DFT results

According to DFT (r2SCAN), Ti2Fe5SiB2 [P4/mbm] has a nearest-neighbour Fe–B distance of 2.04 Å, a nearest-neighbour Fe–Si distance of 2.37 Å and a nearest-neighbour Ti–B distance of 2.41 Å.

According to DFT (r2SCAN), Sc2Zr2SbAs [I4mm] has a modulus of rigidity of 46.4 GPa, an E of 119 GPa, a Poisson coefficient of 0.29, a crystallographic density Dx of 6.05 g/cm³, a bulk modulus (K) of 92.0 GPa and an elastic anisotropy (universal index) of 0.84.